According to r2SCAN meta-GGA, Au1 Ge11 Sc16 [P-4, no. 81] (remark: the magnetic order is undecided) has a largest atomic moment of 0.11 μB, a magnetisation of 0.03 T, a size of the spin polarisation at Fermi level of 17 % and a lead of parallel spins over the best other order of 4 meV per magnetic atom.